DFT results

rev-vdW-DF2//r2SCAN+rVV10 run on OH-terminated α-cristobalite SiO2(101), 4.9 single SiOH/nm², reaction O-Mn(C5H5)* + H2O → O-Mn(OH)* + CpH (co-reactant's ligand exchange; following O-H* + MnCp2 → O-Mn(C5H5)* + CpH; the grafted Mn is bonded to one O and one OH of the surface), in-plane supercell area 1.63 nm² (remark: r2SCAN+rVV10 missed its lab check on barriers; a lower path may exist; the reference surface isn't in its lowest form; the reference surface relaxed to a lower form) finished: activation barrier (from the adsorbed state) = 0.58 eV, transition-state energy (relative to the separated reactants) = -0.09 eV, reverse barrier (from the adsorbed products) = 0.57 eV, overall barrier (largest rise from any state to a later one, desorption included) = 0.75 eV
RPBE//r2SCAN+rVV10 run on clean SrO-terminated (001) surface of tetragonal SrTiO3, etch step CF3I(g) → CF3 (on 1 O and 2 Sr) + I (on 2 Sr), with the surface's Ti-O, Sr-O and Sr-O parted (CF3I breaking its C-I bond), 1.21 nm² slab cell (remark: not checked against measurements) finished: activation barrier (from the adsorbed state) = 1.94 eV, transition-state energy (relative to the separated reactants) = 1.42 eV, reverse barrier = 4.54 eV
HSE06-D3(BJ)//r2SCAN+rVV10 run on Si(100)-(2×1), with one H on each dimer atom, etch step (*Si)2(*SiH)SiH + HCl(g) → (*Si)2SiHCl + *SiH2 (HCl breaking the Si-Si dimer bond; biaxially strained by +2%), 1.23 nm² cell (remark: r2SCAN+rVV10 missed its lab check on barriers) finished: activation barrier (from the adsorbed state) = 1.51 eV, overall barrier (largest rise from any state to a later one) = 1.51 eV
HSE06-D3(BJ)//r2SCAN+rVV10 run on otherwise clean GaAs(110) surface, reaction SiH3* → SiH2* + H* (decomposition of an adsorbed fragment; the group's H moves to a surface Ga atom that is two bonds from its site, and its Si atom bonds to a surface As atom that is three or more bonds from its site) at two bonded surface atoms (Ga-SiH3 and As-H), in-plane supercell area 1.35 nm² (remark: r2SCAN+rVV10 missed its lab check on barriers) finished: activation barrier = 1.07 eV, reverse barrier = 0.90 eV
r2SCAN+rVV10 run on AlN(10-10) passivated with one NH2 group per top-layer Al and one H atom per top-layer N, reaction N-H* + Si2Cl6 → N-Si(SiCl3)Cl2* + HCl (first ligand exchange; SiCl3 = trichlorosilyl), A_cell = 0.93 nm² (remark: this method missed its lab check on barriers; the saddle may be that of another motion) finished: activation barrier (from the adsorbed state) = 0.39 eV, transition-state energy (relative to the separated reactants) = -1.01 eV, reverse barrier (from the adsorbed products) = 0.90 eV, overall barrier (largest rise from any state to a later one, desorption included) = 1.57 eV
rev-vdW-DF2//r2SCAN+rVV10 run on otherwise clean GaN(10-10) surface, reaction Al(CH3)2* + H* → AlCH3* + CH4(g) (elimination from an adsorbed fragment; the group's CH3 leaves with the other site's H) at two bonded surface atoms (Ga-H and N-Al(CH3)2), in-plane supercell area 1.32 nm² (remark: not checked against measurements; the surface rearranged as it relaxed) finished: activation barrier (from the start of the path) = 1.94 eV, reverse barrier (from the adsorbed products) = 1.10 eV
HSE06-D3(BJ)//r2SCAN+rVV10 run on β-Si3N4(0001) slab capped with 6.0 NH2/nm² and 6.0 NH/nm², etch step (*N)2(*NH)SiH + HF(g) → (*N)2(*NH)SiF + H2(g) (HF replacing H), A_cell = 1.50 nm² (remark: r2SCAN+rVV10 missed its lab check on barriers) finished: activation barrier (from the adsorbed state) = 1.87 eV
RPBE//r2SCAN+rVV10 run on hydroxylated m-HfO2(-111) slab carrying 2.3 terminal OH and 2.3 bridging OH groups per square nanometre, reaction O-H* + TiF4 → O-TiF3* + HF (first ligand exchange), A_cell = 1.31 nm² (remark: r2SCAN+rVV10 missed its lab check on barriers) finished: activation barrier (from the adsorbed state) = 0.92 eV, transition-state energy (relative to the separated reactants) = -0.20 eV, reverse barrier (from the adsorbed products) = 0.52 eV, overall barrier (largest rise from any state to a later one, desorption included) = 0.92 eV